Q: What does rev-vdW-DF2 give for solid Gd(C10H10F7O2)3(bipy) (C10H10F7O2 has SMILES CC(C)(C)C(=O)C=C([O-])C(F)(F)C(F)(F)C(F)(F)F) (molecular crystal, space group P21/c, Z = 4 in the primitive cell, hypothetical structure based on the Dy analogue)?
A: The mean Gd-O bond length is 2.345 Å, the mean Gd-N bond length is 2.553 Å, the shortest intermolecular F-C contact is 3.00 Å, the shortest intermolecular H-H contact is 2.17 Å and the shortest intermolecular F-H contact is 2.46 Å.